Calculated properties

GGA-PBEsol predicts that a (110)-oriented monoclinic BaWN3 surface (#12) (14.9 Å thick film) has a valence band maximum below the vacuum level of 2.69 eV.

rev-vdW-DF2 predicts that monoclinic Ac2GeI2 (#12) has a lattice parameter a of 8.019 angstrom, a unit-cell edge length b of 4.637 angstrom, a c-axis lattice parameter of 11.29 angstrom, a mass density of 6.356 g/cm³, a mean nearest-neighbour (NN) spacing of 3.275 angstrom and an average bond length from Ge to its 6 closest atoms of 3.185 angstrom.

GGA-PBEsol predicts that HfTa2AlC4 (P1) has a density of states N(E) averaged over approximately E_F ± 0.4 eV of 0.186 states/eV per atom.

SCAN gives the point defect Hf_Mg in antifluorite dimagnesium germanide (1 in every 16 substituted) (remark: doubtful: it includes the strain energy of another functional's geometry) a ΔE_sub of 1.07 eV.

GGA-PBEsol predicts that tetragonal Y2VAsO8 (#119) has a volume of 13.1 Å3/atom.

BEEF-vdW gives the neutral point defect S_Ni in monoclinic NiAgS4 (#13) (24-atom simulation cell, with respect to the elemental phases) (remark: doubtful: it includes the strain energy of another functional's geometry) a formation energy E_f of 1.77 eV.

WC gives orthorhombic HfTi2Mo9 (#71) a density of states N(E) averaged over approximately E_F ± 0.4 eV of 0.702 states/eV per atom.

GGA-PBEsol gives a (010)-oriented monoclinic In5NP2As2 surface (#8) (4.1 Å thick film) a valence band maximum below the vacuum level of 5.41 eV.